First-principles data

PtSi2 in P2_1/c, no. 14 by r2SCAN meta-GGA -> energy relative to competing phases 36 meV atom⁻¹, density of states at the Fermi level 0.12 per eV per atom
BiYSr4Se4 in I4/m, no. 87 by r2SCAN meta-GGA -> energy relative to competing phases 60 meV atom⁻¹
α-tin monosulfide by r2SCAN+rVV10 -> energy relative to competing phases 30 meV atom⁻¹
PdCd7Ag16Ge8S32 in P1, no. 1 by r2SCANh -> energy relative to competing phases 20 meV atom⁻¹
Al16InAg15Te8S24 in P1, no. 1 by r2SCANh (remark: with spin-orbit coupling) -> energy relative to competing phases 66 meV atom⁻¹
CaTi2O5 in Pnma by HSE06 hybrid DFT -> energy relative to competing phases 10 meV atom⁻¹
Ga4Zr10Sc2C7Br in R-3m, no. 166 by r2SCAN meta-GGA -> energy relative to competing phases 30 meV atom⁻¹, density of states at the Fermi level 0.28 per eV per atom
SrBiNiTaO6 in R3 by HSE06 hybrid DFT (remark: with spin-orbit coupling) -> energy relative to competing phases 61 meV atom⁻¹
SnGa2Ir2 in P-4c2, no. 116 by r2SCAN meta-GGA (remark: with spin-orbit coupling) -> energy relative to competing phases 53 meV atom⁻¹
Ta2MoSi in P42/n by r2SCAN meta-GGA -> energy relative to competing phases 107 meV atom⁻¹, density of states at the Fermi level 0.45 per eV per atom
Ca2Cs7H11 in I4/mmm, no. 139 by r2SCAN+rVV10 -> energy relative to competing phases 6 meV atom⁻¹
Ti5Au4 in I4/mmm by r2SCAN meta-GGA (remark: with spin-orbit coupling) -> energy relative to competing phases 56 meV atom⁻¹
Nb2MgO4 in Cc, no. 9 by r2SCAN meta-GGA -> energy relative to competing phases 19 meV atom⁻¹
MgCaTe2 in R-3m, no. 166 by r2SCAN+rVV10 -> energy relative to competing phases 34 meV atom⁻¹
PtRu3 in R-3m, no. 166 by r2SCAN meta-GGA -> energy relative to competing phases 29 meV atom⁻¹, density of states at the Fermi level 1.00 per eV per atom
IrLaRb3O6 in R-3c, no. 167 by r2SCAN meta-GGA -> energy relative to competing phases 20 meV atom⁻¹
PbFe7(SO4)8(OH)7·H2O in P1, no. 1 by r2SCAN+U+rVV10 -> energy relative to competing phases 22 meV atom⁻¹
PtK4O5 in C2, no. 5 by r2SCAN meta-GGA -> energy relative to competing phases 105 meV atom⁻¹
K2SbOF5 in P31 by r2SCAN+rVV10 -> energy relative to competing phases 17 meV atom⁻¹
IrW17Ta2 in P4/nmm, no. 129 by r2SCAN meta-GGA -> energy relative to competing phases 28 meV atom⁻¹, density of states at the Fermi level 0.37 per eV per atom
Al2Pt2Ir in I4/mmm, no. 139 by r2SCAN meta-GGA (remark: with spin-orbit coupling) -> energy relative to competing phases 35 meV atom⁻¹
HfZr3Sn4O12 in Pc by r2SCAN meta-GGA -> energy relative to competing phases 31 meV atom⁻¹
iron(III) tellurite (Fe2(TeO3)3) in Pnma, no. 62 by r2SCAN meta-GGA -> energy relative to competing phases 11 meV atom⁻¹
CaY4AgAlBi in Fmmm by r2SCAN meta-GGA -> energy relative to competing phases 35 meV atom⁻¹, density of states at the Fermi level 0.70 per eV per atom
Pt2Ti9N8 in R-3m by r2SCAN meta-GGA -> energy relative to competing phases 44 meV atom⁻¹
Pd12Cu4S7 in I-43m, no. 217 by r2SCAN meta-GGA -> energy relative to competing phases 7 meV atom⁻¹, density of states at the Fermi level 0.29 per eV per atom
Ag24Pd11Te in Cm, no. 8 by r2SCAN meta-GGA -> energy relative to competing phases 24 meV atom⁻¹
PtZn2O4 in Cm, no. 8 by r2SCAN meta-GGA -> energy relative to competing phases 15 meV atom⁻¹
Zr16Cu7N16Se12 in Pm, no. 6 by r2SCAN meta-GGA -> energy relative to competing phases 36 meV atom⁻¹, density of states at the Fermi level 0.08 per eV per atom
BaHf3V8O24 in P-1 by HSE06 hybrid DFT -> energy relative to competing phases 53 meV atom⁻¹
ZnRb2SiH6 in R-3m, no. 166 by r2SCAN meta-GGA -> energy relative to competing phases 21 meV atom⁻¹
AcPdTl in Pnma by r2SCAN meta-GGA -> energy relative to competing phases 22 meV atom⁻¹, density of states at the Fermi level 0.47 per eV per atom